First-principles data

compound & system & method & remark & energy of the transition state relative to the gas-phase reactant [eV] \\
\hline
reaction Ir(CH2CHCHCH2)(Cp)* → Ir(cyclo[CCHCHCHCH])(CH2CHCHCH2)* + H* on Ir(111) precovered with 7.4 O per nm² & cell cross-section 1.61 nm^2 & rev-vdW-DF2 & this method missed its lab check on clean surfaces' barriers; any barrier to entering the layer is left out & -0.70 \\